DFT results

Formula, Theory, Result
R-3 ZnPdF6(0001) on P63/mmc MoTe2(0001), r2SCAN+rVV10 with HSE06 band edges, VBM of ZnPdF6 relative to MoTe2 -3.23 eV; CBM of ZnPdF6 relative to MoTe2 -0.535 eV
AlN(10-10)/Zn2V2O7(110) stack, r2SCAN+rVV10, work of separation 2.13 J/m²; shortest nearest-neighbour distance across the interface 1.82 Å; interfacial dipole shift 0.376 eV
"NbRuSb(100)/InP(100) stack, coincidence cell 2", r2SCAN+rVV10, work of separation 2.33 J/m²; shortest nearest-neighbour distance across the interface 2.34 Å; interfacial dipole shift -0.307 eV
PtSTe/HfS3 bilayer, HSE06 with r2SCAN's spin-orbit shift, theoretical band gap Eg of HfS3 1.94 eV; theoretical band gap Eg of PtSTe 1.23 eV